DFT results

r²SCAN predicts that La4NiSn (space group P2_1/m, #11) has a (ρλ)_max (worst transport axis) of 66.6 ×10⁻¹⁶ Ω m². r²SCAN predicts that Ba3SrSi8O8N8 (space group P1) has a bulk modulus divided by modulus of rigidity of 1.71, a longitudinal speed of sound of 6.00 km s⁻¹, a S-wave velocity VS of 3.44 km s⁻¹, a mean acoustic wave velocity of 3.82 km s⁻¹, a Debye temperature θD of 477 K and a theoretical minimum κL of 1.3 W/m-K. HSE06 gives C7H12Cl2O (space group P-1) a computed lowest direct bandgap of 5.54 eV and a computed band-gap energy (incl. SOC) of 5.49 eV. r2SCAN+rVV10 gives Na6AtBr5 (space group C2/m) an At 6p orbital occupancy per atom of 5.7, a band center ε_6p − E_VBM of occupied At states of -0.47 eV, a Br 4p orbital occupancy per atom of 5.7 and a band center ε_4p − E_VBM of occupied Br states of -1.57 eV. r2SCAN+U predicts that ZnCrO3 (space group C2/c, #15) has an average QTAIM atomic volume of Zn of 10.1 Å³, an average QTAIM atomic volume of Cr of 6.9 Å³ and an average QTAIM atomic volume of O of 11.9 Å³. r²SCAN gives Lu3CuO6 (space group P-1) an avg. Bader charge (Lu) of 2.20 e, an avg. Bader charge (Cu) of 1.26 e and an avg. Bader charge (O) of -1.31 e. r²SCAN predicts that Hf2CoNi6 (space group C2/m, #12) has a local magnetic moment on Hf of -0.08 μB and a local magnetic moment on Co of 1.44 μB. r²SCAN gives VRh2Pt (space group P4/mmm, #123) a C11 of 413 GPa, a C12 of 181 GPa, a C13 of 195 GPa, a C33 of 422 GPa, a C44 of 189 GPa and a C66 of 183 GPa. HSE06 predicts that NpO2(CO3) (space group Imm2, #44) has a computed band gap of 3.5 eV. r²SCAN gives NdRu2B2 (space group Fddd, #70) a Nd 5d orbital occupancy per atom of 1.9, a mean energy of the filled neodymium 5d states measured from the Fermi level of -2.56 eV, a Ru 4d orbital occupancy per atom of 7.2, a mean energy of the filled ruthenium 4d states measured from the Fermi level of -2.59 eV, a B 2p orbital occupancy per atom of 2.3 and a mean energy of the filled boron 2p states measured from the Fermi level of -3.17 eV. r²SCAN gives Mn3Ni4Ga (space group I4/mmm) a shear modulus G of 66.8 GPa, a tensile modulus of 175 GPa, a negative ratio of transverse to axial strain of 0.31, a D_calc of 7.97 g/cm³, a bulk modulus under hydrostatic loading of 154 GPa and a Ranganathan–Ostoja-Starzewski anisotropy index of 5.1. r2SCAN+rVV10 predicts that C18H15NO3 (space group P-1, #2) has a N 2p orbital occupancy per atom of 3.6 and a band center ε_2p − E_VBM of occupied N states of -3.45 eV. r2SCAN+U predicts that Cr2(PO4)Br (space group P21/c) has a computed lowest direct bandgap of 1.95 eV. r2SCAN+rVV10 predicts that Cs2PtP2 (space group Cmcm, #63) has a formation energy per atom of -0.7 eV/atom. r²SCAN gives Sm2Rh3Ge5 (space group Ibam) a net non-4f magnetic moment of 0.00 μB per formula unit. r2SCAN+rVV10 gives osmium pentafluoride (space group P2_1/c, #14) a NN Os–F separation of 1.83 Å. r2SCAN+U gives Eu2CuO4 (space group I4/mmm) an energy above hull (E_hull) of 0.0 meV per atom and a D_calc of 7.94 g/cm³. r²SCAN predicts that TiV7 (space group R-3m, #166) has an ωp of 4.95 eV, a square root of the mean-square Fermi velocity of 3.14 ×10⁵ m/s, a bulk resistivity × electron mean free path of 6.72 ×10⁻¹⁶ Ω m², a plasma frequency along the direction where it is lowest of 4.92 eV, a largest principal value of ωp of 4.96 eV and a ρλ along the most favorable axis of 6.68 ×10⁻¹⁶ Ω m². r²SCAN predicts that Cr2Mn (space group I4/mmm) (remark: metallic, and in good metals electrons carry most of the heat) has a bulk modulus divided by modulus of rigidity of 1.11, a longitudinal speed of sound of 5.66 km s⁻¹, a S-wave velocity VS of 3.62 km s⁻¹, a mean acoustic wave velocity of 3.97 km s⁻¹, a Debye temperature θD of 493 K and a theoretical minimum κL of 1.2 W/m-K. r²SCAN gives Pd2AsSe3 (space group C2/m) a bandwidth of hyperbolic dispersion of 0.00 eV and a mean imaginary dielectric constant ε₂ due to interband transitions at wavelengths of 800 to 2500 nm of 52. r²SCAN predicts that NaTl2Al3F12 (space group R-3m, #166) has an electronic band gap at the r2SCAN level without SOC of 6.20 eV. r²SCAN gives MgMnIn4S8 (space group R3m) a formation energy per atom of -0.9 eV/atom. r2SCAN+rVV10 shifted to the HSE06 gap gives Nb3SeBr6Cl (space group P3m1, #156) a refractive index n (λ → ∞) of 2.65, a clamped-ion dielectric permittivity ε(∞) of 7.01, a 589 nm refractive index of 2.65, a long-wavelength birefringence of 0.331, an optical anisotropy Δn (589 nm) of 0.546 and a direct absorption onset at α = 1 μm⁻¹ of 1.56 eV. r2SCAN+rVV10 gives ZnBeI4 (space group I222) a Zn 3d orbital occupancy per atom of 10, a band center ε_3d − E_VBM of occupied Zn states of -6.20 eV, an I 5p orbital occupancy per atom of 5.3 and a band center ε_5p − E_VBM of occupied I states of -1.61 eV.